TiNiSi (space group P-62m), (10-10) surface, 15.7 Å film / hybrid DFT (HSE06) / calculated band gap: 0.00 eV
(101)-oriented tetragonal Nb₂Ru₃Al surface (space group P4/mmm, No. 123), 11.7 Å slab / hybrid DFT (HSE06) / calculated band gap: 0.00 eV
(100)-oriented orthorhombic Sc₂Pd₂Ga surface (space group Immm, No. 71), 8.5 Å slab / HISS / calculated band gap: 0.00 eV
(100)-oriented tetragonal Ba₂InO₃Br surface (space group P4/nmm, No. 129), 6.4 Å slab / DFT (r2SCAN) / calculated band gap: 1.90 eV
Hf2NiC (space group Cmcm), (001) surface, 8.4 Å film / vdW-DF3-opt2 / calculated band gap: 0.00 eV
(100)-oriented orthorhombic Ni₂AuGa surface (space group Pmma, No. 51), 8.9 Å slab / DFT (r2SCAN) / calculated band gap: 0.00 eV
(101)-oriented tetragonal CaV₂Ga₄ surface (space group I4/mmm, No. 139), 4.0 Å slab / rMS-RPBEl / calculated band gap: 0.00 eV
trigonal PdPtNiTe₆ (space group P312, No. 149) / HSEsol / calculated band gap: 0.00 eV